Computed values

the transition state of the gas-phase ligand exchange AlH2Cl + SiH4 → AlH3 + SiH3Cl, singlet path / ωB97X-D3(BJ) / r_Al–Cl (breaking bond): 2.26 Å / Al–Cl Mayer BO (bond being broken): 0.66 / r_Si–H (breaking bond): 1.71 Å / Si–H Mayer BO (bond being broken): 0.46 / d(Al–H) of the forming bond: 1.67 Å / Mayer bond index for the forming Al-H bond: 0.46